Formula	Space group	Case	Method	Remark	Result	measured
PuAl3	Pm-3m, No. 221	-	DFT (PBEsol)	not the ground state; doubtful	formation energy -0.3 eV per atom	PuAl3 (phase not stated): formation enthalpy -180.8 kJ/mol
TaTiMn4B2	Amm2, No. 38	+2.4% uniaxial strain along [100], other dimensions held	r2SCAN meta-GGA	doubtful	net magnetic moment 1.1 μB per atom	-
magnesium hexafluorostannate (MgSnF6)	P312, No. 149	-	PBEsol+D3(BJ)	-	calculated band gap 4.6 eV	-
Cs2SiH6	Fm-3m, No. 225	-	r2SCAN meta-GGA	-	bulk modulus 18 GPa	-